Computed values

r²SCAN predicts that As4SiS8 (F-43m) (at 0.5 GPa) (remark: without LO-TO splitting) has a highest phonon wavenumber at q = 0 (without LO–TO splitting) of 474 cm⁻¹. r²SCAN gives Al2Bi3Ga3P2 (R3m, #160) (remark: without LO-TO splitting) a highest phonon wavenumber at q = 0 (without LO–TO splitting) of 406 cm⁻¹. GGA-PBEsol predicts that GaSn2Zr (I4/mmm, #139) (remark: without LO-TO splitting) has a highest phonon wavenumber at q = 0 (without LO–TO splitting) of 160 cm⁻¹. PBE0 gives ordered Ga0.5Al0.5P0.375As0.625 (Cm, #8) a calculated minimum direct band gap of 2.969 eV.